First-principles data

MgCd2PuO6 (space group R3) / r2SCAN shifted to the HSE06 gap / refractive index at 589 nm (E ⊥ c): 2.27 / n (E ∥ c, λ = 589 nm): 2.20
Ta₄Ir₂N (space group #227) / DFT-r2SCAN / closest Ta–N contact distance: 2.22 Å / closest Ta–Ir contact distance: 2.63 Å
MnC₆O₂N₆H₈ (space group #12) / r2SCAN+rVV10 / 2p orbital population per N atom (occupied states): 3.5 / normalized first moment of the occupied N 2p projected density of states about the VBM: -4.55 eV / 1s orbital population per H atom (occupied states): 0.5 / normalized first moment of the occupied H 1s projected density of states about the VBM: -5.67 eV
Ca₂Pd₂Cu (space group #15) / DFT-r2SCAN / free-carrier plasma frequency: 3.94 eV / RMS Fermi velocity: 6.33 ×10⁵ m/s / ρ_0λ product: 20.9 ×10⁻¹⁶ Ω m² / lowest Drude plasma frequency: 3.65 eV / highest plasma frequency ω_p in any direction: 4.29 eV / electrical resistivity times electron mean free path (ρ·λ) for transport along the best axis: 17.6 ×10⁻¹⁶ Ω m²
Ta₆PdAu (space group #200) / DFT-r2SCAN / free-carrier plasma frequency: 3.78 eV / RMS Fermi velocity: 2.46 ×10⁵ m/s / ρ_0λ product: 10.1 ×10⁻¹⁶ Ω m²
Hf₄GeSi (space group #97) / DFT-r2SCAN / 3p orbital population per Si atom (occupied states): 3.0 / silicon 3p band centre (filled states only, Fermi level at zero): -3.26 eV
C20H22CdN8O6 (space group P-1) / r2SCAN+SOC / hole-band spin splitting: 0.00 meV / valence-band spin-splitting constant: 0.00 eV Å / spin-orbit-induced spin splitting in the conduction band: 0.00 meV / spin-splitting coefficient α for conduction electrons: 0.00 eV Å
TiVGe (space group #139) / DFT-r2SCAN / free-carrier plasma frequency: 3.34 eV / RMS Fermi velocity: 3.82 ×10⁵ m/s / ρ_0λ product: 17.5 ×10⁻¹⁶ Ω m² / lowest Drude plasma frequency: 2.52 eV / highest plasma frequency ω_p in any direction: 3.68 eV / electrical resistivity times electron mean free path (ρ·λ) for transport along the best axis: 14.8 ×10⁻¹⁶ Ω m²
Ba7Al3N2 (space group P2/m) / DFT-r2SCAN / ΔH_f: -0.33 eV atom⁻¹
KInAs₂O₇ (space group #2) / DFT-r2SCAN / average volume per atom: 15.2 Å³/atom
double perovskite Sr₂CaWO₆ (space group #14) / DFT-r2SCAN / average partial charge on strontium by Bader partitioning: 1.63 e / average partial charge on calcium by Bader partitioning: 1.57 e / average partial charge on tungsten by Bader partitioning: 3.14 e / average partial charge on oxygen by Bader partitioning: -1.33 e
PdPt₃Ga₂ (space group #26) / DFT-r2SCAN / Fermi-level density of states: 0.41 per eV per atom
Nb2Ru3Ga (space group Cmmm) / DFT-r2SCAN / closest Nb–Ru contact distance: 2.67 Å / closest Ru–Ga contact distance: 2.68 Å
CaNi₂Ir₃ (space group #191) / DFT-r2SCAN / elastic tensor component C11: 318 GPa / elastic tensor component C12: 155 GPa / elastic tensor component C13: 136 GPa / elastic tensor component C33: 361 GPa / elastic tensor component C44: 92.6 GPa
ZnGa3 (space group P4/mmm) / DFT-r2SCAN / bare conduction-electron plasma energy E_p: 11.99 eV / lowest unscreened intraband plasma energy over electric-field directions: 11.49 eV / lowest bulk plasmon energy: 13.53 eV / localized surface plasmon resonance quality factor −ε_1/ε_2 at 633 nm: 2.4 / solar-weighted absorptance of an optically thick sample: 9 % / visible light transmission (VLT) through a 10 nm film: 10 %
K₂LiCrSe₄ (space group #70) / r2SCAN+rVV10 / Cr magnetic moment: 1.33 μB / Se magnetic moment: -0.07 μB
Mn3Si (space group Fm-3m) / DFT-r2SCAN / mean Mn Bader volume: 10.7 Å^3 / mean Si Bader volume: 13.0 Å^3
NaOH·H₂O (space group #61) / r2SCAN+rVV10 / valence-band density-of-states effective mass: 14 mₑ / valence band effective density of states N_v at room temperature: 1.4e+21 cm⁻³ / E(VB) − E(VB−1): 0.00 eV
La₂CuFeO₆ (space group #12) / r2SCAN+U / calculated direct band gap: 1.00 eV
Ba₂Eu₂Cu₂Ti₂O₁₁ (space group #123) / r2SCAN+U / largest on-site spin moment (sphere-integrated): 6.20 μB
Ba₈In₃Ga₂ (space group #65) / DFT-r2SCAN / net spin moment: 0.17 Bohr magnetons per atom
Rb₂H₂Cl₃F (space group #42) / DFT-r2SCAN / 2p orbital population per F atom (occupied states): 5.6 / normalized first moment of the occupied F 2p projected density of states about the VBM: -4.07 eV
HfTiPd₄ (space group #12) / DFT-r2SCAN / Fermi-level density of states: 0.50 per eV per atom
Chevrel phase CaMo₆S₈ / DFT-r2SCAN / reflectance dip wavelength: 460 nm / minimum reflectance of the dip: 38 %
La₂GeB₂O₈ (space group #60) / DFT-r2SCAN / electron effective mass m_e* along the b direction: 1.1 mₑ / m_e* along c: 1.1 mₑ / m_e*[100]: 3.0 mₑ
KBi(IO₃)₃(OH) (space group #2) / DFT-r2SCAN / DOS effective mass m_d* of the conduction band: 4.3 mₑ / effective DOS N_c (T = 300 K): 2.3e+20 cm⁻³ / energy distance from the lowest conduction band to the next: 0.04 eV / effective mass of holes: 2.6 mₑ / valence-band density-of-states effective mass: 3.6 mₑ / valence band effective density of states N_v at room temperature: 1.7e+20 cm⁻³
C2H9GaN2 (space group Cc) / r2SCAN+rVV10 shifted to the HSE06 gap / n(589 nm) at 20° from the a axis: 1.64 / refractive index at 589 nm for light polarized along b: 1.65 / n (λ = 589 nm, E at 16° to c): 1.66
SmCo(SeO₃)₂Cl (space group #2) / r2SCAN+U shifted to the HSE06 gap / n (λ = 589 nm, E at 10° to b): 1.88 / RI at 589 nm (almost normal to the bc plane): 1.90 / n (λ = 589 nm, E at 7° to c): 1.94
CaCo₂Ga (space group #194) / DFT-r2SCAN / (ρλ)_max (worst transport axis): 200 ×10⁻¹⁶ Ω m²
ZrTiAs₂ (space group #186) / DFT-r2SCAN / principal EFG component V_zz at the Zr site: -2.82 ×10²¹ V/m² / EFG asymmetry parameter η at the Zr site: 0.00 / abs(C_Q) for Zr: 12.0 MHz / max. NQR freq. (Zr): 3.60 MHz / principal EFG component V_zz at the Ti site: -1.96 ×10²¹ V/m² / EFG asymmetry parameter η at the Ti site: 0.00
Y₃AuAl₃Sn₂ (space group #189) / DFT-r2SCAN / average volume per atom: 22.4 Å³/atom
InGaSn₃ (space group #11) / DFT-r2SCAN / Im ε_inter at ħω = 3 eV: 10 / Im ε_inter at ħω = 5 eV: 2.6